Computed values

compound; space group; case; theory; remark; result
amorphous In-Ga-Zn oxide (In:Ga:Zn = 1:3:2); -; "O atom (neighbours Ga at 1.88 Å (which has 4 O), Zn at 1.99 Å (4 O), Zn at 2.08 Å (5 O), Zn at 2.20 Å (4 O); 2.79 Å from the defect) at an O vacancy (charge 0; the missing O was bonded to 2 In and 2 Zn; nearest metals Zn at 1.4 Å, In at 1.8 Å, Zn at 2.3 Å, In at 3.1 Å and Zn at 3.2 Å)"; r2SCAN with half a core hole; "such values missed their lab check; a learned potential made the glass"; "O K-edge XAS onset shift vs. the same atom in the defect-free structure 0.12 eV; shift of the intensity-weighted mean energy of the O K-edge absorption vs. the same atom with the defect absent 0.07 eV"
reaction TiCpCl3* → TiCpCl2* + Cl* on Al-terminated γ-TiAl(110) precovered with 3.7 CH3CH(CH2)CH3 per nm²; -; supercell area of 1.37 nm²; rev-vdW-DF2; "this method missed its lab check on clean surfaces' barriers; the barrier may be too high, as the path starts above the reactants' lowest state; the surface itself rearranges; the layer rearranges into a higher form than its reference, and a lower one may exist; may include a further rebuilding of the surface; it binds differently on the clean surface; the clean surface's value is doubtful"; E_TS(covered) − E_TS(clean), both relative to the gas phase 1.02 eV
copper dialuminide; #140; vacancy-mediated migration of vanadium, on the Al sublattice, in a pair with one Al vacancy; r2SCAN; not checked against measurements; binding energy of the solute–vacancy pair (positive values mean binding) 0.59 eV
H diffusion along the coincidence interface of Ir(111) with TiN(001); -; matched at 16:11 surface cells, rotated by 4.3°, TiN strained by 3.6% and 0.3%; RPBE; "the same calculation in r2SCAN missed its lab check; an idealized interface"; "Q along [-101] (formation + migration) 0.27 eV; Q along [1-21] (formation + migration) 0.27 eV; change in diffusion activation energy from bulk to boundary (direction of lowest activation energy) -0.04 eV; lowest grain-boundary diffusion activation energy relative to bulk, including the segregation energy -0.80 eV"
interstitial B at the Σ3 (112)[1-10] symmetric tilt grain boundary in fluorite CoSi2; -; one solute atom per 1.04 nm²; RPBE; "not checked against measurements; it's nearly two separate defects in one place; the fracture surfaces are metastable"; Δ(2γ_int) per solute atom in the Rice-Wang model, solute in the as-cleaved position (negative = embrittling) 0.28 eV
gas-phase dissociation MnCp(CO)(OH2) → MnCp(OH2) + CO; -; -; ωB97M-V//ωB97X-D3(BJ); "not checked against measurements; a ground state's spin is unsure"; bond cleavage energy at 0 K 0.75 eV
hafnium zirconate; #4; rhenium incorporated on the zirconium sublattice, ordered alloy, at the chemical-potential limit that minimizes the defect formation energy, μ_Re = 0 eV and μ_Zr = -6.31 eV referenced to the elements; r2SCAN with HSE06 band edges; not checked against measurements; "E_form at the VBM (q = +3) -5.17 eV; E_form at the VBM (q = +2) -3.54 eV; E_form at the VBM (q = +1) -1.65 eV; E_form at the VBM (q = 0) 1.43 eV; E_form at the VBM (q = -1) 5.65 eV; E_form at the VBM (q = -2) 10.29 eV"
clean GaAs(001)(2×4)-β2; -; reaction PH2C(CH3)3(g) → PHC(CH3)3* + H* (dissociative adsorption) at the two atoms of one dimer (bare As and bare As), topmost dimer, cell area 2.55 nm²; ωB97M-V//r2SCAN+rVV10; r2SCAN+rVV10 missed its lab check on barriers; "transition state energy with respect to the isolated reactants 0.66 eV; barrier for the back reaction out of an intermediate 1.26 eV"
amorphous In-Ga-O with In:Ga = 3:1; -; "O atom (bonded to 3 In; 3.39 Å from the defect) at interstitial H (charge -1; as a hydroxyl; nearest metals In at 2.6 Å, In at 2.6 Å, In at 2.9 Å, In at 3.2 Å and In at 3.5 Å)"; r2SCAN; "not checked against measurements; a learned potential made the glass; metals trap two of the electrons, and in HSE06 such forms are almost never as stable as charge +1; without the cell's charged background, about 0.2 eV higher per unit of positive charge; with the core hole its sign may differ"; "initial-state contribution to the O 1s binding energy shift from the average over O atoms in the defect-free film -0.28 eV; initial-state O 1s core-level binding energy shift relative to the same atom in the defect-free structure 0.18 eV"
moly disulfide; -; recoiling S atom, 2H polytype, bonded to 3 Mo, 150-atom supercell at 0 K, r2SCAN+rVV10 lattice, recoil along [0.7 0.3 -1 0.48], 31° off a bond direction, passing 0.8 Å from the S atom 4.4 Å ahead, single trajectory at 51.4 eV recoil; PBEsol on r2SCAN geometries; not checked against measurements; highest potential energy of any trajectory frame, referenced to the ideal crystal 35.84 eV
alpha-Ga2O3; R-3c; S on O's site, neutral, averaged over directions; PBEsol (partly with r2SCAN force constants) + T-matrix and Boltzmann transport; the same calculation in r2SCAN missed its lab check; defect concentration for a 10% reduction in lattice thermal conductivity at room temperature 1e+20 cm⁻³
added chlorine atom in amorphous Ti35Al15N50; -; in one cell, at the most stable site, with nearby atoms Al 2.30, Ti 2.59, Ti 2.60, Al 2.77 Å away, without zero-point energy; RPBE on rescaled r2SCAN geometries; "not checked against measurements; a site's energy may be too low, if the glass itself settled; a cell of the glass isn't fully settled; a most stable site has a host atom moved to another place, and a lower one may have been missed; a learned potential made the glass"; E_sol (most stable site, per atom, vs. Cl2 gas) -1.55 eV
aqueous [Co(C6H18N4)(H2O)2]²⁺; -; "octahedral, quartet, ligand bound by 4 amine N; ligand, in any protonation state: triethylenetetramine"; ωB97M-V/SMD//B3LYP-D4 with no outer waters; -; "Co–N(amino) WBI 0.20; Wiberg bond index (WBI) of the Co–water bond 0.13"
B3 aluminium arsenide; -; missing arsenic atom, net magnetization 0 μB (q = +1), 1 μB (q = 0); DD-r2SCAN; one charge is never the lowest (negative U); "ΔQ (+1/0) 4.75 amu^½ Å; ΔR_max between charge states +1 and 0 0.29 Å"
amorphous In-Zn-O with In:Zn = 5:1; -; O atom (bonded to 4 In at 2.12 to 2.31 Å), quenched, defect-free, sample ID 7; LAK on r2SCAN geometries; "such values missed their lab check; a learned potential made the glass"; nuclear quadrupole coupling constant C_Q of ¹⁷O 2.62 MHz
amorphous In-Ga-O with In:Ga = 2:1; -; "In atom (bonded to 6 O; 3.06 Å from the defect) at interstitial H (charge -1; as a hydroxyl; nearest metals In at 2.4 Å, Ga at 2.4 Å, In at 2.6 Å, In at 2.6 Å and In at 3.1 Å)"; r2SCAN; "such values missed their lab check, which had only other elements; a learned potential made the glass; metals trap two of the electrons, and in HSE06 such forms are almost never as stable as charge +1; includes a lasting rearrangement of the glass"; "¹¹⁵In quadrupolar coupling constant C_Q 135 MHz; η_Q 0.72"
gas-phase protolysis TaH2(NH2)Cp2 + NH3 → TaH(NH2)2Cp2 + H2; -; -; transition-state theory with Eckart tunneling on PBE0-D3(BJ)//ωB97X-D3(BJ); the same calculation in ωB97M-V missed its lab check on rates; "log₁₀[k_∞(100 °C)/(cm³ molec⁻¹ s⁻¹)] -30.0; log₁₀[k_∞(200 °C)/(cm³ molec⁻¹ s⁻¹)] -26.4; log₁₀[k_∞(300 °C)/(cm³ molec⁻¹ s⁻¹)] -24.0; log₁₀[k_∞(400 °C)/(cm³ molec⁻¹ s⁻¹)] -22.3"
hydroxylated wurtzite ZnO(10-10), with 3.0 terminal OH, 3.0 bridging OH and 3.0 H2O per nm²; -; "surface O atom (bonded to Zn, and to Si of the adsorbate; accepting 2 H bonds from O; 0.1 Å above the adsorbate-free surface's top heavy atom) beside the adsorbed product of the step O-H* + SiMe3(NMe2) → O-SiMe3* + HNMe2, coverage 0.75 per nm²"; r2SCAN ΔSCF on r2SCAN+rVV10 geometries; "its lab check passed, but had no case like this; the product may have lower forms"; "O 1s core ionization energy (relative to the vacuum level of the surface with no adsorbate, calibrated using one experimental peak) 535.11 eV; O 1s BE shift from the substrate signal 0.15 eV; O 1s XPS shift due to initial-state effects, measured from the substrate's own peak -0.66 eV; ΔBE_final(O 1s) vs. substrate peak 0.81 eV"
bare m-ZrO2(001) surface; -; ordered monolayer of the sulfonic acid C8H18O3S (R-SO3H → RSO3* + H*, R = octyl, H* on a surface anion), coverage 3.73 molecules nm⁻², 1 per surface cell; rev-vdW-DF2; -; "no. of gauche bonds in tails 0 per cell; number of adsorbate–surface bonds averaged over the molecules 3 per molecule; average O–Zr bond length (molecule–surface) 2.39 Å"
Sb at an Ti site in a-Ti42Si8N50; -; site-averaged; PBEsol on r2SCAN geometries; "not checked against measurements; a learned potential made the glass; some hops end in hardly any well; sites were chosen for an easy hop of the host's atom"; barrier to jump into a neighbouring Ti vacancy 0.55 eV
IrAl; #221; rhenium incorporated on the aluminum sublattice; PBEsol on r2SCAN geometries; not checked against measurements; heat of solution of rhenium (references: bulk Re and bulk Al) 4.60 eV
(110) surface of molybdenum with a 2×1 superstructure of oxygen in threefold hollows at half-monolayer coverage; -; "O atom (in ClMoO2; bonded to Mo, and to Mo of the surface) of the adsorbed product of the step MoO2Cl2 → MoO2Cl* + Cl*, surface coverage 0.89 nm⁻²"; PBEsol ΔSCF on r2SCAN+rVV10 geometries; "its lab check passed, but had no case like this; the product may have lower forms"; binding energy of the O 1s photoemission line (zero at the Fermi level, calibrated using one measured line) 530.35 eV
amorphous Ga-Zn-O with Ga:Zn = 1:2; -; "O atom (bonded to 1 Ga and 3 Zn; 3.41 Å from the defect) at an O vacancy holding one H (charge +1; as H on metal; the missing O was bonded to 1 Ga and 3 Zn; nearest metals Ga at 1.8 Å, Zn at 2.3 Å, Zn at 2.4 Å, Zn at 2.5 Å and Zn at 3.6 Å)"; LAK on r2SCAN geometries; "such values missed their lab check; a learned potential made the glass; the sign means little, as η is near 1"; nuclear quadrupole coupling constant C_Q of ¹⁷O 2.95 MHz
α-cristobalite SiO2(101) with 4.9 single silanols per nm²; -; "reaction O-Hf(OiPr)3* → O-Hf(OH)(OiPr)2* + MeCH=CH2 (alkene elimination; following O-H* + Hf(OiPr)4 → O-Hf(OiPr)3* + iPrOH; the grafted Hf is bonded to one O and one OH of the surface), 1.63 nm² cell"; r2SCAN+rVV10; not checked against measurements; "reaction energy to the separated products 1.13 eV; energy of reaction to the separated products at the best site found 0.93 eV; reaction energy with the products still adsorbed 0.59 eV; ΔE for desorption of the volatile product 0.53 eV"